{"formula": "Sc4Cu3Ag", "sg": "Pmmm", "xc": "r²SCAN", "reflectivity at 450 nm [%]": 31, "reflectivity at 550 nm [%]": 36, "reflectivity at 633 nm [%]": 46, "reflectivity at 650 nm [%]": 48}
{"formula": "YZrAu4Zn2", "sg": "P4/mmm", "xc": "r²SCAN", "reflectivity at 450 nm [%]": 48, "reflectivity at 550 nm [%]": 52, "reflectivity at 633 nm [%]": 53, "reflectivity at 650 nm [%]": 55}
{"formula": "LaAu4Sn6", "sg": "I-42m", "xc": "r²SCAN", "reflectivity at 450 nm [%]": 65, "reflectivity at 550 nm [%]": 65, "reflectivity at 633 nm [%]": 66, "reflectivity at 650 nm [%]": 66}
{"formula": "Pd3AgAu2", "sg": "Cmmm", "xc": "r²SCAN", "reflectivity at 450 nm [%]": 51, "reflectivity at 550 nm [%]": 56, "reflectivity at 633 nm [%]": 60, "reflectivity at 650 nm [%]": 61}
{"formula": "Ca3Au2Zn2As4", "sg": "P-3m1", "xc": "r²SCAN", "reflectivity at 450 nm [%]": 44, "reflectivity at 550 nm [%]": 45, "reflectivity at 633 nm [%]": 39, "reflectivity at 650 nm [%]": 37}
{"formula": "LaNi3Al9", "sg": "R32", "xc": "r²SCAN", "reflectivity at 450 nm [%]": 57, "reflectivity at 550 nm [%]": 56, "reflectivity at 633 nm [%]": 53, "reflectivity at 650 nm [%]": 52}
{"formula": "Pt8Cu2In", "sg": "C2/m", "xc": "r²SCAN", "reflectivity at 450 nm [%]": 63, "reflectivity at 550 nm [%]": 68, "reflectivity at 633 nm [%]": 70, "reflectivity at 650 nm [%]": 70}
{"formula": "In2Ga4Bi", "sg": "P2/m", "xc": "r²SCAN", "reflectivity at 450 nm [%]": 87, "reflectivity at 550 nm [%]": 87, "reflectivity at 633 nm [%]": 87, "reflectivity at 650 nm [%]": 86}
{"formula": "Ru2HfSi", "sg": "Cmcm", "xc": "r²SCAN", "reflectivity at 450 nm [%]": 50, "reflectivity at 550 nm [%]": 53, "reflectivity at 633 nm [%]": 52, "reflectivity at 650 nm [%]": 51}
{"formula": "Mg4Pd2Pt", "sg": "R-3m", "xc": "r²SCAN", "reflectivity at 450 nm [%]": 60, "reflectivity at 550 nm [%]": 64, "reflectivity at 633 nm [%]": 69, "reflectivity at 650 nm [%]": 71}
{"formula": "Ca2GaSn4", "sg": "I4/mmm", "xc": "r²SCAN", "reflectivity at 450 nm [%]": 70, "reflectivity at 550 nm [%]": 75, "reflectivity at 633 nm [%]": 78, "reflectivity at 650 nm [%]": 78}
{"formula": "HoPdAs", "sg": "Pnma", "xc": "r²SCAN", "reflectivity at 450 nm [%]": 44, "reflectivity at 550 nm [%]": 47, "reflectivity at 633 nm [%]": 47, "reflectivity at 650 nm [%]": 47}
{"formula": "Ti4WCo5", "sg": "P4/mmm", "xc": "r²SCAN", "reflectivity at 450 nm [%]": 53, "reflectivity at 550 nm [%]": 49, "reflectivity at 633 nm [%]": 49, "reflectivity at 650 nm [%]": 49}
{"formula": "Y6Pd2Ga", "sg": "Immm", "xc": "r²SCAN", "reflectivity at 450 nm [%]": 51, "reflectivity at 550 nm [%]": 54, "reflectivity at 633 nm [%]": 54, "reflectivity at 650 nm [%]": 56}
{"formula": "Ni12Sn3Sb", "sg": "P4/mmm", "xc": "r²SCAN", "reflectivity at 450 nm [%]": 48, "reflectivity at 550 nm [%]": 63, "reflectivity at 633 nm [%]": 69, "reflectivity at 650 nm [%]": 70}
{"formula": "Rh2SnSb", "sg": "Pmn21", "xc": "r²SCAN", "reflectivity at 450 nm [%]": 47, "reflectivity at 550 nm [%]": 52, "reflectivity at 633 nm [%]": 54, "reflectivity at 650 nm [%]": 54}
{"formula": "Ba2Pd2Sn", "sg": "C2/c", "xc": "r²SCAN", "reflectivity at 450 nm [%]": 42, "reflectivity at 550 nm [%]": 51, "reflectivity at 633 nm [%]": 51, "reflectivity at 650 nm [%]": 51}
{"formula": "L21 GdPd2In", "xc": "r²SCAN", "reflectivity at 450 nm [%]": 25, "reflectivity at 550 nm [%]": 40, "reflectivity at 633 nm [%]": 60, "reflectivity at 650 nm [%]": 66}
{"formula": "TiRhPtAl", "sg": "I-4m2", "xc": "r²SCAN", "reflectivity at 450 nm [%]": 51, "reflectivity at 550 nm [%]": 53, "reflectivity at 633 nm [%]": 52, "reflectivity at 650 nm [%]": 51}
{"formula": "CaPd4Ag8", "sg": "I4/mmm", "xc": "r²SCAN", "reflectivity at 450 nm [%]": 50, "reflectivity at 550 nm [%]": 54, "reflectivity at 633 nm [%]": 58, "reflectivity at 650 nm [%]": 59}
{"formula": "Sr3Mg4Sn4", "sg": "Immm", "xc": "r²SCAN", "reflectivity at 450 nm [%]": 62, "reflectivity at 550 nm [%]": 59, "reflectivity at 633 nm [%]": 54, "reflectivity at 650 nm [%]": 53}
{"formula": "Pt2CuIn", "sg": "P4/mmm", "xc": "r²SCAN", "reflectivity at 450 nm [%]": 54, "reflectivity at 550 nm [%]": 56, "reflectivity at 633 nm [%]": 59, "reflectivity at 650 nm [%]": 60}
{"formula": "ScPdAgAu", "sg": "I-4m2", "xc": "r²SCAN", "reflectivity at 450 nm [%]": 52, "reflectivity at 550 nm [%]": 47, "reflectivity at 633 nm [%]": 49, "reflectivity at 650 nm [%]": 50}
{"formula": "Ti4CuAlC2", "sg": "P-6m2", "xc": "r²SCAN", "reflectivity at 450 nm [%]": 44, "reflectivity at 550 nm [%]": 44, "reflectivity at 633 nm [%]": 42, "reflectivity at 650 nm [%]": 43}